r2SCAN+U predicts that Ca2MnAlO5 (Ima2) has a number of electrons in occupied 3d states per Mn atom of 4.9, an E$_{F}$-referenced center of mass of the occupied Mn 3d partial DOS of -4.07 eV, a number of electrons in occupied 3p states per Al atom of 0.7, an E$_{F}$-referenced center of mass of the occupied Al 3p partial DOS of -4.70 eV, a number of electrons in occupied 2p states per O atom of 5.3 and an E$_{F}$-referenced center of mass of the occupied O 2p partial DOS of -3.68 eV.
r2SCAN+rVV10 gives orthorhombic RbCeCdS$_{3}$ (Cmcm, no. 63) a number of electrons in occupied 4p states per Rb atom of 6.0, a centre of gravity of the occupied Rb 4p states with respect to the top of the valence band of -11.74 eV, a number of electrons in occupied 5d states per Ce atom of 1.8, a number of electrons in occupied 4f states per Ce atom of 1.3, a centre of gravity of the occupied Ce 4f states with respect to the top of the valence band of -0.31 eV and a number of electrons in occupied 4d states per Cd atom of 10.
DFT-r2SCAN predicts that Ca3MgSn12 (P4/mmm) has a number of electrons in occupied 5s states per Sn atom of 1.7, an E$_{F}$-referenced center of mass of the occupied Sn 5s partial DOS of -6.85 eV, a number of electrons in occupied 5p states per Sn atom of 2.7 and an E$_{F}$-referenced center of mass of the occupied Sn 5p partial DOS of -3.00 eV.
DFT-r2SCAN gives orthorhombic La$_{4}$RuGa$_{3}$ (Pmm2, no. 25) a number of electrons in occupied 4s states per Ga atom of 1.1, an E$_{F}$-referenced center of mass of the occupied Ga 4s partial DOS of -5.97 eV, a number of electrons in occupied 4p states per Ga atom of 2.1 and an E$_{F}$-referenced center of mass of the occupied Ga 4p partial DOS of -1.57 eV.
r2SCAN+rVV10 predicts that tetragonal Cs$_{2}$CuICl$_{6}$ (I4/mmm, no. 139) has a number of electrons in occupied 3p states per Cl atom of 5.5 and a centre of gravity of the occupied Cl 3p states with respect to the top of the valence band of -2.42 eV.
DFT-r2SCAN gives LaIrSiN (P4/nmm) a number of electrons in occupied 3p states per Si atom of 2.3, an E$_{F}$-referenced center of mass of the occupied Si 3p partial DOS of -4.76 eV, a number of electrons in occupied 2p states per N atom of 4.1 and an E$_{F}$-referenced center of mass of the occupied N 2p partial DOS of -3.71 eV.
DFT-r2SCAN gives SrIrPdGaSn (P4/nmm) a number of electrons in occupied 4p states per Ga atom of 2.2, an E$_{F}$-referenced center of mass of the occupied Ga 4p partial DOS of -2.81 eV, a number of electrons in occupied 5s states per Sn atom of 1.5, an E$_{F}$-referenced center of mass of the occupied Sn 5s partial DOS of -8.01 eV, a number of electrons in occupied 5p states per Sn atom of 2.9 and an E$_{F}$-referenced center of mass of the occupied Sn 5p partial DOS of -3.33 eV.
DFT-r2SCAN gives tetragonal ScRh$_{2}$Zn (P4/mmm, no. 123) a number of electrons in occupied 3d states per Sc atom of 1.8, an E$_{F}$-referenced center of mass of the occupied Sc 3d partial DOS of -2.34 eV, a number of electrons in occupied 4d states per Rh atom of 8.6, an E$_{F}$-referenced center of mass of the occupied Rh 4d partial DOS of -2.27 eV, a number of electrons in occupied 3d states per Zn atom of 10 and an E$_{F}$-referenced center of mass of the occupied Zn 3d partial DOS of -6.88 eV.
r2SCAN+rVV10 predicts that BaAg2GeTe4 (I222) has a number of electrons in occupied 4p states per Ge atom of 2.5, a number of electrons in occupied 5s states per Te atom of 1.8, an E$_{F}$-referenced center of mass of the occupied Te 5s partial DOS of -11.53 eV, a number of electrons in occupied 5p states per Te atom of 4.7 and an E$_{F}$-referenced center of mass of the occupied Te 5p partial DOS of -2.99 eV.
DFT-r2SCAN gives monoclinic Ba$_{2}$IrZn$_{2}$ (C2/m, no. 12) a number of electrons in occupied 5p states per Ba atom of 6.0, an E$_{F}$-referenced center of mass of the occupied Ba 5p partial DOS of -13.91 eV, a number of electrons in occupied 5d states per Ir atom of 8.8, an E$_{F}$-referenced center of mass of the occupied Ir 5d partial DOS of -1.93 eV, a number of electrons in occupied 3d states per Zn atom of 10 and an E$_{F}$-referenced center of mass of the occupied Zn 3d partial DOS of -7.32 eV.
DFT-r2SCAN predicts that orthorhombic La$_{4}$Ni$_{3}$Si (Pmm2, no. 25) has a number of electrons in occupied 3p states per Si atom of 3.0 and an E$_{F}$-referenced center of mass of the occupied Si 3p partial DOS of -2.34 eV.
DFT-r2SCAN predicts that cubic Sr$_{4}$Al$_{6}$PoO$_{12}$ (I$\bar{4}$3m, no. 217) has a number of electrons in occupied 3p states per Al atom of 0.7, a centre of gravity of the occupied Al 3p states with respect to the top of the valence band of -4.27 eV, a number of electrons in occupied 6p states per Po atom of 5.3, a centre of gravity of the occupied Po 6p states with respect to the top of the valence band of -0.12 eV, a number of electrons in occupied 2p states per O atom of 5.3 and a centre of gravity of the occupied O 2p states with respect to the top of the valence band of -3.36 eV.
r2SCAN+rVV10 predicts that monoclinic Cs$_{2}$BaSn$_{2}$Se$_{4}$ (C2/m, no. 12) has a number of electrons in occupied 5p states per Sn atom of 2.1, a number of electrons in occupied 4p states per Se atom of 4.9 and a centre of gravity of the occupied Se 4p states with respect to the top of the valence band of -2.20 eV.
DFT-r2SCAN predicts that hexagonal Zr$_{4}$AlPN$_{2}$ (P$\bar{6}$m2, no. 187) has a number of electrons in occupied 2p states per N atom of 4.0 and an E$_{F}$-referenced center of mass of the occupied N 2p partial DOS of -5.32 eV.
r2SCAN+rVV10 gives monoclinic C$_{12}$H$_{13}$NO$_{5}$ (P2$_{1}$, no. 4) a number of electrons in occupied 2p states per C atom of 2.6, a centre of gravity of the occupied C 2p states with respect to the top of the valence band of -5.25 eV, a number of electrons in occupied 1s states per H atom of 0.7, a centre of gravity of the occupied H 1s states with respect to the top of the valence band of -5.52 eV, a number of electrons in occupied 2p states per O atom of 4.5 and a centre of gravity of the occupied O 2p states with respect to the top of the valence band of -3.58 eV.
DFT-r2SCAN predicts that Cu$_{2}$PrSi$_{2}$ (I4/mmm, tetragonal) has a number of electrons in occupied 5d states per Pr atom of 2.5, an E$_{F}$-referenced center of mass of the occupied Pr 5d partial DOS of -2.80 eV, a number of electrons in occupied 3d states per Cu atom of 9.7, an E$_{F}$-referenced center of mass of the occupied Cu 3d partial DOS of -3.68 eV, a number of electrons in occupied 3p states per Si atom of 3.1 and an E$_{F}$-referenced center of mass of the occupied Si 3p partial DOS of -3.34 eV.